We ran r²SCAN with HSE06 band edges on PdIn on AlGaN2(0001) (remark: this method failed its lab check) and found that its Schottky barrier to the conduction band is 1.74 eV and its Schottky barrier to the valence band is 2.44 eV.